Computed values

PBEsol run on SrYMg4Pt2 (space group Amm2) finished: volume = 22.5 Å³/atom
r²SCAN run on GaMo (space group No. 166) finished: density = 8.927 g/cm³, mean distance to the nearest neighbour = 2.753 Å, lattice constant a = 2.836 Å, lattice constant c = 13.28 Å, shortest distance from Mo to another atom = 2.753 Å